With AM05, we obtain for a sheet of Hf2Pt2Se3S5 (+1.5% biaxial strain in its plane) an electron affinity of 4.7 eV.
Calculations on a freestanding sheet of HfS2 with HSE06 yield an electron affinity of 4.9 eV.
With HSE06@PBE, we obtain for a sheet of Sn2CO2 (+1.5% biaxial strain in its plane) an electron affinity of 5.8 eV.
Calculations on a freestanding sheet of FeAu2SiS4 with PBEsol yield an electron affinity of 4.4 eV.
Calculations on a sheet of Ge2S3Se with LDA (remark: doubtful) yield an electron affinity of 5.9 eV.
With r2SCAN, we obtain for a sheet of WSeTe (+1.5% biaxial strain in its plane) (remark: doubtful) an electron affinity of 3.6 eV.
Calculations on a freestanding sheet of BN (+1% biaxial strain in its plane) with PBE yield an electron affinity of 1.3 eV.
With LDA, we obtain for a freestanding sheet of HfTiAs2Br2 (+1% biaxial strain in its plane) (remark: doubtful) an electron affinity of 4.2 eV.
With HSE06, we obtain for a freestanding sheet of WSSe (remark: doubtful) an electron affinity of 3.8 eV.
With PBE, we obtain for a freestanding sheet of HfZr2S6 (+0.75% uniaxial strain in its plane, at right angles to a shortest lattice vector) an electron affinity of 5.3 eV.
With LDA, we obtain for a freestanding sheet of BP an electron affinity of 4.5 eV.
With PBE, we obtain for a freestanding sheet of Zr3Se4S2 an electron affinity of 5.2 eV.
Calculations on a freestanding sheet of HfZrS2Se2 (+2% biaxial strain in its plane) with optB88-vdW (remark: doubtful) yield an electron affinity of 5.3 eV.
Calculations on a freestanding sheet of SnGeSe2 with rev-vdW-DF2 yield an electron affinity of 4.1 eV.
Calculations on a freestanding sheet of BiSbS3 with HSE06@PBE yield an electron affinity of 4.8 eV.
Calculations on a freestanding sheet of GeSe (-1.5% biaxial strain in its plane) with HSE06 yield an electron affinity of 3.2 eV.